Computed values

orthorhombic SnCa₃Te₄ (space group Cmmm) by r2SCAN+rVV10 => ρ 4.81 g/cm3, signed distance to the hull of all other phases (positive above) 28 meV atom⁻¹, cohesive energy (E_coh) 3.99 eV/atom
trigonal zirconium ditelluride (space group P3̄m1) by vdW-DF-cx => energy per unit area required to peel a layer from the bulk 28.2 meV/Å²
monoclinic ZrYO₃ (space group C2), (001) surface plane by r²SCAN => γ_surf 1.18 J m-2
orthorhombic ScBiSe₃ (space group Pnma) by r²SCAN => V/N 27.2 Å^3/atom
cubic Ga₂Fe₆B (space group Fm3̄m) by r²SCAN => B0 152 GPa
orthorhombic In₂La₃ (space group Immm), (013) surface plane by r²SCAN => γ_surf 0.83 J m-2
monoclinic InPt (space group C2/m), hydrogen interstitial defect by r²SCAN => H binding energy (one added atom) -0.50 eV, relaxation volume of one H interstitial 2.7 Å³, change in total cell magnetisation on addition of one hydrogen atom 0.00 μB
Ta4ZnB (space group P4/nbm), (101) surface by r²SCAN => γ_surf 2.96 J m-2
trigonal ScGeO₃ (space group P3̄1m) by HSE06 => calculated lowest direct bandgap 5.15 eV, calculated SOC-corrected band gap 4.31 eV, ρ 3.93 g/cm3, signed distance to the hull of all other phases (positive above) 82 meV atom⁻¹
Mg2Ru5B4 (space group Pbam), (120) surface by r²SCAN => γ_surf 2.40 J m-2
Ga2Te3 (space group Cc), (010) surface by the study of adsorption in HSE06 (starting from r2SCAN's structures) (remark: at this coverage) => Ead of H using HSE06 0.49 eV
triclinic Cd₈HgMg₁₅Te₈Se₁₆ (space group P1) by HSEsol => V/N 28.6 Å^3/atom